Simulation summary

TaV6 (I4/mmm)
functional: r2SCAN
volume: 14.0 Å³/atom

Cr2Ga2SeS5 (Cm), ↑↓↑↓ spin stacking of (001) planes
functional: PBEsol+SOC
magnetic moment per atom: 0.00 μB/atom